Calculated properties

Task: estimate the HISS result for N on O's site near the interface of amorphous Al2O3 on amorphous InGaZnO4 (6.5 Å into the amorphous InGaZnO4 from interface 1) (remark: one site in one model; shallow levels aren't counted; includes a wider rearrangement of the stack; a lower state of another sort isn't counted; its depth differs with its charge).
Answer: lowest-formation-energy charge state with the Fermi level at the valence band edge of amorphous InGaZnO4 7 e